At the PBEsol level, the (010) surface of BeCdSe2 [Pna21] (11.9 Å film) shows an IP of 5.9 eV.